Simulation summary

PET-OMat-S+D3(BJ) (machine-learned potential) gives the (100) surface of In2GaSb3 (space group I-4m2) (9.0 Å film) a surface energy of 0.56 J/m2.
PET-MAD-S 1.6 (machine-learned potential) predicts that ThPd(001) surface (space group No. 62) (film 8.7 angstroms in thickness) has a surface energy of 1.43 J/m2.
PET-MAD-S 1.6 (machine-learned potential) gives PtCuAl2(001) surface (space group No. 4) (film 4.8 angstroms in thickness) a surface energy of 1.31 J/m2.
PBEsol predicts that Li2AgCl3(010) surface (space group No. 71) (film 7.9 angstroms in thickness) has a surface energy of 0.18 J/m2.
revPBE gives TiSiO4(110) surface (space group No. 109) (film 4.4 angstroms in thickness) (remark: doubtful: it includes the strain energy of another functional's geometry) a surface energy of 0.47 J/m2.
Stillinger-Weber (force field) gives the (010) surface of Cd2ZnSTe2 (space group Cm) (8.8 Å film) a surface energy of 0.71 J/m2.
LDA predicts that NiCu2(110) surface (space group No. 225) (film 11.3 angstroms in thickness) has a surface energy of 1.70 J/m2.
PET-OMat-S (machine-learned potential) gives SrPdZnSi2(100) surface (space group No. 119) (film 4.3 angstroms in thickness) a surface energy of 0.86 J/m2.
PBE gives ZrTaSi4(110) surface (space group No. 22) (film 8.5 angstroms in thickness) (remark: doubtful: it includes the strain energy of another functional's geometry) a surface energy of 2.30 J/m2.
r²SCAN gives PdSn4(001) surface (space group No. 68) (film 6.4 angstroms in thickness) (remark: doubtful: it includes the strain energy of another functional's geometry) a surface energy of 0.63 J/m2.
PBE predicts that Pb4SnSe4Te(11-20) surface (space group No. 160) (film 4.3 angstroms in thickness) (remark: doubtful: it includes the strain energy of another functional's geometry) has a surface energy of 0.17 J/m2.
PW91 gives Ca2SnO4(010) surface (space group No. 55) (film 14.5 angstroms in thickness) (remark: doubtful: it includes the strain energy of another functional's geometry) a surface energy of 1.22 J/m2.